formula & space group & functional & result \\
\hline
La5Pd2Au5 & C2/m, monoclinic & r2SCAN & C11 96.8 GPa; C12 69.7 GPa; C13 62.3 GPa; C22 107 GPa; C23 66.3 GPa; C33 95.5 GPa \\
calcium borohydride borate & Cmc2_1, orthorhombic & r2SCAN & C11 84.3 GPa; C12 34.0 GPa; C13 33.4 GPa; C22 81.9 GPa; C23 28.1 GPa; C33 91.5 GPa \\
Ca2BiFeO6 & C2/m, monoclinic & r²SCAN+U & C46 -0.8 GPa \\
TaRuTe4 & Pmn2_1, orthorhombic & r²SCAN+rVV10 & C11 95.3 GPa; C12 46.1 GPa; C13 29.0 GPa; C22 116 GPa; C23 19.9 GPa; C33 39.0 GPa \\
Ba2ZnIn3Sn4 & P-4m2, tetragonal & r2SCAN & C11 56.0 GPa; C12 45.2 GPa; C13 27.7 GPa; C33 70.4 GPa; C44 21.5 GPa; C66 12.0 GPa \\
AgHfTeO6 & C2/c, monoclinic & r2SCAN & C11 232 GPa; C12 116 GPa; C13 51.3 GPa; C22 178 GPa; C23 21.9 GPa; C33 93.5 GPa \\
AgMnSnS4 & Imma, orthorhombic & r2SCAN & C11 102 GPa; C12 39.7 GPa; C13 55.2 GPa; C22 133 GPa; C23 61.8 GPa; C33 83.4 GPa \\
RhIr5Al6 & Cmmm, orthorhombic & r2SCAN & C44 139 GPa; C55 139 GPa; C66 96.3 GPa \\
Sr2NbVO6 & I4/m, tetragonal & r²SCAN+U & C11 300 GPa; C12 93.5 GPa; C13 110 GPa; C33 306 GPa; C44 73.7 GPa; C66 126 GPa \\
La4PtCu3 & Pmm2, orthorhombic & r2SCAN & C44 15.9 GPa; C55 4.7 GPa; C66 13.1 GPa \\
Y2Ag5Zn5 & Pmmm, orthorhombic & r2SCAN & C11 174 GPa; C12 59.9 GPa; C13 65.9 GPa; C22 149 GPa; C23 67.2 GPa; C33 144 GPa \\
Pb5Zr4TiO15 & Cm & r2SCAN & C46 10.8 GPa \\